{"compound": "AlGeNO2", "space_group": "Imma", "method": "SevenNet-l3i5+D3(BJ) (machine-learned potential)", "lowest zone-center optical phonon frequency (negative if imaginary) [cm-1]": -91.11}